compound & symmetry & system & functional & remark & result \\
\hline
InGaZnO₄ in the amorphous phase & - & O atom (bonded to 1 In, 1 Ga and 1 Zn; 3.03 Å from the defect) at interstitial H (charge -1; as H on metal; nearest metals Zn at 1.7 Å, Ga at 1.7 Å, Ga at 3.1 Å, In at 3.4 Å and In at 3.4 Å) & DFT (r2SCAN) & not checked against measurements; a learned potential made the glass; usually not the lowest form at this charge; includes a lasting rearrangement of the glass; without the cell's charged background, about 0.2 eV higher per unit of positive charge; with the core hole its sign may differ & initial-state contribution to the O 1s binding energy shift from the average over O atoms in the defect-free film 0.33 eV; change in the atom's initial-state O 1s binding energy on introducing the defect -0.06 eV \\
free-standing defect-free h-BN monolayer with one Pd adatom, at 6% biaxial tensile strain & - & - & RPBE on r2SCAN+rVV10 geometries & the same calculation in r2SCAN+rVV10 missed its lab check & adsorption energy at the most stable site, relative to the isolated atom (positive = bound) 0.79 eV; transition-state energy for penetration relative to the free atom 4.09 eV \\
In_Si in CoSi₂(111) (Si termination, depth 6.1 Å) & - & - & BEEF-vdW on rescaled rev-vdW-DF2 geometries & the same calculation in rev-vdW-DF2 missed its lab check on pure metals; the thin clean slab is slightly more stable with its upper planes slid & E_form(In_Si) with respect to InH₃(g) − 3/2 H₂(g) and solid Si 0.07 eV \\
fluorinated wurtzite ZnO(0001), with 5.6 bridging F per nm² & - & etch step *ZnF + HCl(g) → *ZnF-Cl + H (on 1 F) (HCl splitting its H-Cl bond), initial O–Zn bond lengths of 1.94, 2.01, 2.04 and 2.05 Å for one O at the site, 1.08 nm² cell & rev-vdW-DF2//r2SCAN+rVV10 & not checked against measurements; the polar slab has an unscreened field & ΔE (separated reactants → product) -1.03 eV \\
amorphous In-Ga oxide (In:Ga = 1:2) & - & O atom (bonded to 2 In and 1 Ga; 2.68 Å from the defect) at an O vacancy holding one H (charge +1; as H on metal; the missing O was bonded to 4 In; nearest metals In at 2.1 Å, In at 2.2 Å, In at 2.3 Å, Ga at 3.3 Å and In at 3.6 Å) & DFT (r2SCAN) & such values missed their lab check; a learned potential made the glass & ¹⁷O C_Q 3.97 MHz; quadrupole asymmetry parameter η 0.55 \\
amorphous In-Ga-Zn oxide (In:Ga:Zn = 4:1:1) & - & O atom (bonded to 3 In; 1.95 Å from the defect) at interstitial H (charge +1; as a hydroxyl; nearest metals In at 2.7 Å, In at 2.7 Å, In at 2.8 Å, In at 3.0 Å and In at 3.1 Å) & LAK on r2SCAN geometries & such values missed their lab check; a learned potential made the glass; the structure isn't a minimum in HSE06; includes a lasting rearrangement of the glass & ¹⁷O C_Q 4.06 MHz \\
OH-terminated α-quartz SiO₂(0001) (9.7 geminal silanols/nm²) & - & etch step (*O)2Si(OH)2 + HF(g) → (*O)2SiF(OH) + H2O(g) (HF replacing OH, with a neighbouring group of the surface as the proton's relay), cell area 1.44 nm² & HSE06-D3(BJ)//r2SCAN+rVV10 & r2SCAN+rVV10 missed its lab check on barriers; a lower path may exist & activation energy from the adsorbed state 1.38 eV; transition-state energy relative to the separated reactants 0.83 eV; reverse activation energy from the adsorbed products 1.21 eV \\
RhF₂⁻ formation by electron attachment to gas-phase RhOF₂ with loss of a neutral oxygen atom & - & - & B2GP-PLYP-D3(BJ)//ωB97X-D3(BJ) & not checked against measurements & reaction threshold energy from thermochemistry at 0 K 0.83 eV \\
bare Ru(0001) & - & reaction Hf(NMe2)4 → C8H23HfN4* + H* (by C-H scission; Hf(NMe2)4 = tetrakis(dimethylamido)hafnium) at a full inhibitor layer of N,N-dimethylaniline (bound by PhNMe2 → C8H10N* + ½ H2; 1.9 per nm²), less one molecule per cell,, 1.57 nm² cell, gas at 10 Pa & transition-state theory on optB88-vdW//r2SCAN+rVV10 & not checked against measurements; assumes that the H is carried off; with estimated vibrations & log10(r_net / s⁻¹) per site at 150 °C, competing reactions neglected 4.1; log10(r_net / s⁻¹) per site at 250 °C, competing reactions neglected 4.1; log10(r_net / s⁻¹) per site at 350 °C, competing reactions neglected 4.0 \\
clean InN(101̄0) surface & - & reaction SiH4(g) → SiH3* + H* (dissociative adsorption; SiH3 goes to the N atom and H to the In atom) at two bonded surface atoms (bare In and bare N), surface supercell of 1.61 nm² & r2SCAN+rVV10 & not checked against measurements & binding energy before reaction (negative if bound) -0.47 eV; reaction energy ΔE, separated reactants → product -2.64 eV \\
Al (aluminum) & Fm3̄m & cleavage along a (111) plane doped with W at Al sites, W areal density 3.63 nm⁻², i.e. 1 per 4 in-plane primitive cells, uncharged cell, interlayer spacing 2.30 Å at the cut & PBEsol on rescaled r2SCAN geometries & not checked against measurements & change in the work of rigid separation from the pure host value, per tungsten atom 0.92 eV; critical stress σ_c for rigid cleavage, estimated at the r²SCAN peak-stress opening 16.0 GPa; peak traction change Δσ_max/σ_max,0 relative to the pure crystal (estimated at the r²SCAN peak opening) 32.0 % \\
hafnium-doped zinc blende AlN, 18.8% of cation sites, with vacancy compensation on 6.25% of cation sites & - & fully relaxed, single Al₃₆Hf₉N₄₈ SQS & r2SCAN+rVV10 & not checked against measurements & a-axis lattice constant 4.456 angstrom \\
Sb adatom on free-standing monovacancy graphene (one C atom missing) & - & TS for passing through the sheet & r2SCAN+rVV10 & the spin state depends on the k-mesh & Hirshfeld magnetic moment of Sb 0.26 μ_B; net spin moment 0.96 μ_B \\
Mo growth on Mo(321) by thermal ALD, half-cycle A: Mo(CO)₆, half-cycle B: O₂ & - & doses: 10 Pa for 2 s then 100 Pa for 10 s, with 5 s purges & a mean-field microkinetic model on r2SCAN+rVV10//rev-vdW-DF2 (worse than guessing on published processes) & this model missed its lab check; every site acts as a step edge in the model; the model has no sink for the precursor's carbon, so any that stays limits growth; saturation is unsure, as dense layers rebuild the surface; unlimited, CVD-like growth from an endless supply of gas, with solid MoO2 favoured; the precursor alone deposits more if its residues can form a compound & net GPC (Mo, 200 °C) 23 atoms/nm² \\
amorphous Si₃N₄ surface with 4.3 NH₂ nm⁻² and 4.3 NH nm⁻² & - & full inhibitor layer of octylphosphonic acid (bound by OctPO3H2 + NH2* → PC8H18O3* + NH3), lateral cell area 1.16 nm², 4.3 molecules per square nanometre & rev-vdW-DF2//r2SCAN+rVV10 & r2SCAN+rVV10 missed its lab check on layers' densities and losses; one patch of a glass that a learned potential made; the slab has a lower form & mean reaction energy per molecule -1.60 eV; energy change on re-adsorption of the most loosely bound inhibitor molecule -1.47 eV \\
aqueous half-reaction [Co(NH3)5(H2O)]³⁺ + e⁻ ⇌ [Co(NH3)5(H2O)]²⁺ & - & - & ωB97M-V/C-PCM//B3LYP-D4 with no outer waters and a literature proton hydration energy & the same calculation in ωB97M-V/SMD missed its lab check & E° vs SHE 1.29 V \\
single Ta atom on S-deficient freestanding monolayer GaS, one S atom removed from the top surface & - & - & RPBE on r2SCAN+rVV10 geometries & the same calculation in r2SCAN+rVV10 missed its lab check & adsorption energy at the most stable site, relative to the isolated atom (positive = bound) 5.42 eV; relative energy of the deepest site (zero: adatom on pristine sheet) -3.05 eV \\
isolated S⁰–Cd⁰ atom pair & - & lowest state found, E(AB) − E(A) − E(B) & scalar-relativistic Hartree-Fock & not checked against measurements & pair potential V(r) at r = 0.6 Å 826.0 eV; pair potential V(r) at r = 0.7 Å 504.0 eV; pair potential V(r) at r = 0.8 Å 301.1 eV; pair potential V(r) at r = 0.9 Å 182.6 eV; pair potential V(r) at r = 1 Å 114.4 eV; pair potential V(r) at r = 1.1 Å 74.05 eV \\
gaseous ZnEt2(PMe3) & - & name: diethyl(trimethylphosphine)zinc & binary-encounter-Bethe (BEB) theory on Hartree-Fock orbitals with an ωB97M-V threshold & not checked against measurements & total electron-impact ionization cross section Q_ion(8 eV) 0.0535 Å²; total electron-impact ionization cross section Q_ion(10 eV) 0.732 Å²; total electron-impact ionization cross section Q_ion(12 eV) 1.57 Å²; total electron-impact ionization cross section Q_ion(15 eV) 3.94 Å²; total electron-impact ionization cross section Q_ion(20 eV) 9.71 Å²; total electron-impact ionization cross section Q_ion(30 eV) 18.2 Å² \\
•Ga≡N3 defect near the interface of Si₃N₄ on polar-face GaN & - & 0.6 Å into the GaN from interface 1, the Ga face, (0001), of GaN against Si3N4, total charge 0, reaction: Ga-H + H′2 → Ga-H′ + HH′ & hybrid DFT (HSE06) & one path at one site in one model; the H2 is bound to the site; not checked against measurements & energy of the initial state with respect to a lone neutral passivated site and a free H₂ molecule 0.89 eV; transition-state energy E_TS referenced to the isolated neutral passivated dangling bond and H₂(g) 1.60 eV; final-state energy relative to the isolated neutral passivated site and gas-phase H₂ 1.55 eV \\
Fe-doped antipolar orthorhombic Pbca Hf₀.₅Zr₀.₅O₂ with 18.8% Fe on the cation sites and 4.69% charge-compensating O vacancies on the O sites & - & fully relaxed, single Hf₁₃Zr₁₃Fe₆O₆₁ SQS & r2SCAN+rVV10 & not checked against measurements & shortest cell edge in the pseudocubic setting 4.996 angstrom; intermediate pseudocubic lattice constant 5.051 angstrom; largest pseudocubic lattice parameter 5.197 angstrom \\
β-gallium oxide & - & substitutional carbon impurity at the oxygen site adjacent to a gallium interstitial, +1 charge state, on the gallium site coordinated by 4 O at 1.84 to 1.87 Å and the oxygen site coordinated by 3 Ga at 1.84 to 1.94 Å & DFT (r2SCAN) & - & Q_Ga (Bader, single atom at r = 1.3 Å from the defect centre) 1.63 e; Q_Ga (Bader, single atom at r = 1.4 Å from the defect centre) 1.54 e; O Bader charge averaged over 3 atoms located 2.4 Å from the center of the defect -1.30 e; Ga Bader charge averaged over 2 atoms located 2.7 Å from the center of the defect 1.85 e; O Bader charge averaged over 2 atoms located 3.1 Å from the center of the defect -1.31 e; Q_O (Bader, single atom at r = 3.2 Å from the defect centre) -1.31 e \\
CH₃N adsorbed on the Al/Ir-terminated IrAl(110) surface & - & - & RPBE//rev-vdW-DF2 & the same calculation in rev-vdW-DF2 missed its lab check & formation energy referenced to gas-phase CH₄, NH₃ and H₂ 1.54 eV \\
gas-phase reaction SiH3OCH3 → SiH3O + CH3 & - & - & optB88-vdW//PBE0-D3(BJ) & not checked against measurements & ΔH_rxn at 298 K 372.9 kJ/mol \\